Computed values

Within PBEsol ΔSCF on r²SCAN+rVV10 geometries, a C atom (in C6O6W; bonded to O and W; 1.7 Å above the adsorbate-free surface's top heavy atom; one of 4 alike) of reacted W(CO)6 (inserted into a surface Si-N bond) on a-Si3N4 with 4.3 NH2/nm² and 4.3 NH/nm² (surface coverage 0.86 nm⁻²) (remark: its lab check passed, but had no case like this; one small patch, and a learned potential made the glass; the surface is metastable, as it has a lower form; other products may be lower) is found to have an E_B(C 1s) (adsorbate-free surface E_vac = 0, calibrated to one experimental line) of 290.38 eV.
Within optB88-vdW//r²SCAN+rVV10, (cyclopentadienyl)tris(dimethylamido)hafnium adsorbed on a full inhibitor layer of acetic acid (bound by AcOH → C2H3O2* + ½ H2; 6.7 per nm²), less one molecule per cell, on bare Cu(111) (1.48 nm² cell) (remark: not checked against measurements) is found to have a molecular adsorption energy, E(surface + molecule) − E(surface) − E(molecule) of -0.87 eV.
atomic bromine adsorbed as a layer on Hf/N-terminated HfN(100) (slab area 1.03 × 10⁻¹⁴ cm² per cell) was studied in rev-vdW-DF2 (remark: the program warned about an electronic state), where its work function at an adsorbate density of 1.0 nm⁻² equals 3.67 eV, its average Bader charge per adsorbate at a coverage of 1.0 nm⁻² equals -0.70 e, its work function at an adsorbate density of 1.9 nm⁻² equals 4.41 eV, its average Bader charge per adsorbate at a coverage of 1.9 nm⁻² equals -0.68 e, its work function at an adsorbate density of 3.9 nm⁻² equals 5.17 eV and its average Bader charge per adsorbate at a coverage of 3.9 nm⁻² equals -0.60 e.
Within r²SCAN+rVV10, the reaction Mg(C5H5)2(g) → MgC5H5* + C5H5* (dissociative adsorption; MgC5H5 goes to the P atom and C5H5 to the Ga atom) at two bonded surface atoms (bare Ga and bare P) on clean (110) surface of GaP (slab model with a 1.25 nm² lateral cell) is found to have a Mg-P bond length of the newly formed bond in the product of 2.57 angstrom and a C-Ga bond length of the newly formed bond in the product of 2.05 angstrom.
an isolated pair of neutral Zr and Ta atoms (lowest electronic state found, relative to the separate atoms) was studied in scalar-relativistic ωB97M-V (remark: not checked against measurements), where its pair potential V(r) at r = 0.8 Å equals 590.5 eV, its pair potential V(r) at r = 0.9 Å equals 357.1 eV and its pair potential V(r) at r = 1 Å equals 217.7 eV.
β-Ga2O3 (C2/m) with B on 8.33% of the Ga sites (3.2×10²¹ cm⁻³) (periodic array of neutral dopants, site beside 4 O, at the undoped r2SCAN lattice, no spin-orbit coupling) was studied in HSE06 on r²SCAN geometries (remark: not checked against measurements; other states lie between the host-like edges), where its calculated doped-supercell band gap (filled to empty bands, sampled k-points) equals 4.244 eV.
subsurface interstitial P under the Ir(111) surface (1.7 P atoms/nm², most stable site 2.15 to 4.3 Å deep) was studied in rev-vdW-DF2 (remark: a host atom moved far off its site), where its lowest of three vibrational eigenfrequencies with only the P atom free to move equals 300 cm-1, its P local vibrational mode (LVM) frequency, middle of three, host frozen equals 321 cm-1 and its P vib. freq. (fixed host, max. of 3 modes) equals 499 cm-1.
Within r²SCAN with semicore states, an O atom (bonded to 2 In and 1 Ga at 1.89 to 2.10 Å) in underdense amorphous InGaZnO4 of density 5.24 g/cm³ (pristine structure from quench run 3) (remark: such values missed their lab check; a learned potential made the glass) is found to have a C_Q(¹⁷O) of 5.40 MHz.
Within PW6B95-D3(BJ)//ωB97X-D3(BJ), the gas-phase formation of RhCl(CO)2 and CH3CHCH2 from Rh(CH2CHCH2)(CO)2 and HCl by protonolysis (remark: the same calculation in ωB97M-V missed its lab check on transition metals' reaction enthalpies) is found to have a ΔH_rxn at 298 K of 26.3 kJ mol⁻¹.
niobium at the Σ3 (110) twist boundary in body-centered cubic molybdenum (one solute per 0.84 nm² of boundary area) was studied in DFT (PBEsol) (remark: only its sign in r2SCAN was checked against measurements), where its Rice-Wang change in work of separation per solute atom, solute at its most stable site on either fracture surface (negative if embrittling) equals -0.23 eV.
Within RPBE on r²SCAN+rVV10 geometries, one Ta atom on free-standing pristine monolayer 1T-SnS2 (remark: the same calculation in r2SCAN+rVV10 missed its lab check; may not be converged; a lower state that displaces an atom of the sheet isn't counted) is found to have a binding energy at the global-minimum site with respect to the free atom, positive if bound of 8.48 eV.
The point defect Fe_W in 2H-WS2 [P6_3/mmc] (at the chemical-potential limit giving the lowest formation energy, Δμ(Fe) = -0.44 eV, Δμ(W) = -1.48 eV (elemental references)) was studied in r²SCAN+rVV10 with HSE06 band edges (remark: not checked against measurements), where its defect formation energy of the +1 charge state for E_F at the valence band edge equals 2.21 eV, its defect formation energy of the 0 charge state for E_F at the valence band edge equals 2.31 eV, its defect formation energy of the -1 charge state for E_F at the valence band edge equals 3.00 eV, its defect formation energy of the -2 charge state for E_F at the valence band edge equals 4.36 eV, its defect formation energy of the -3 charge state for E_F at the valence band edge equals 5.90 eV and its formation energy with the Fermi level at midgap equals 2.21 eV.
polar Pca2₁ Hf0.5Zr0.5O2 containing Zn on 3.12% of cation sites together with compensating O-site vacancies on 1.56% of O sites ((111) film with ε_xx = ε_yy = 0% in the film plane, one quasirandom Zr16Hf15ZnO63 supercell, monodomain, index 1 for the long axis, index 3 for the polarization direction relative to fluorite) was studied in r²SCAN+rVV10 (remark: not checked against measurements), where its d33,f along the film normal equals -2.00 pm/V.
a free pair of neutral manganese and lutetium atoms (collision: head-on, energy: CM frame, electronic state: lowest found) was studied in scalar-relativistic CCSD(T) (remark: not checked against measurements), where its r_min(E = 1 eV) equals 2.113 angstrom, its r_min(E = 30 eV) equals 1.277 angstrom, its r_min(E = 100 eV) equals 1.035 angstrom and its r_min(E = 300 eV) equals 0.832 angstrom.
RhSi deposition by thermal ALD on (011)-oriented, silicon-terminated RhSi (isostructural with MnP, b < a < c) exposed successively to RhH(PF3)4, SiHCl3 and H2 in each cycle (doses: 10 Pa for 2 s then 100 Pa for 10 s then 100 Pa for 10 s, with 5 s purges) was studied in a mean-field microkinetic model on rev-vdW-DF2 (worse than guessing on published processes) (remark: this model missed its lab check; growth from the precursor alone may be false; no growth of RhSi; that may be false, as this functional puts deposition too far uphill; not yet steady), where its net Rh gain per ALD cycle at a substrate temperature of 200 °C equals 0.040 atoms/nm² and its net Si gain per ALD cycle at a substrate temperature of 200 °C equals 0.040 atoms/nm².
Within r2SCAN meta-GGA, Be on Hf's site in monoclinic HfO2 [P21/c] (in its lowest form at each charge) (remark: not checked against measurements) is found to have a minimum eigenvalue of the elastic dipole tensor P(q = -2), electron chemical potential at the VBM (positive for a defect that expands the host) of -2.4 eV, a P_2 (principal elastic dipole components ordered P_1 ≤ P_2 ≤ P_3, positive = expansive), q = -2, E_F = E_VBM of 3.9 eV and a highest principal component of the elastic dipole tensor, P_max (charge state -2, Fermi level at the valence band maximum, positive for expansion of the host) of 11.3 eV.